Calculated properties

formula	symmetry	system	functional	remark	result
BaHf2O5	C2/m	barium-site potassium (K_{Ba}), at (0, 0, 0), Wyckoff 2a	HSE06 hybrid DFT	further charges may be stable	ε(+/0) − Ev 0.50 eV; Ec − ε(+/0) 4.61 eV; ε(0/−) − Ev 0.69 eV; Ec − ε(0/−) 4.42 eV
HfSiO4	I41/amd	vacancy of Hf next to interstitial H	HSE06 hybrid DFT	the host may rearrange around v_Hf–H_i(+1)	total magnetic moment in charge state +1 0 Bohr magnetons